First-principles data

We ran RPBE//rev-vdW-DF2 on SiH₄* → SiH₃* + H* on the Si-terminated TaSi₂(101̄2) surface with 7.9 CH₃O/nm² preadsorbed (surface cell area 1.53 nm²) (remark: the surface itself rearranges; the layer rearranges into a lower form than its reference; an adsorbed state may be short-lived; it may split as it lands; the layer has a lower arrangement that the search missed; counts from the reactant's rearranged layer; the top may be too high, as its layer is in a higher form than the reactant's; the search may have missed a lower arrangement of the layer; may include a further rebuilding of the surface; the reactant is unbound in this method, so this means little) and found that its activation barrier from the adsorbed reactant is 1.39 eV.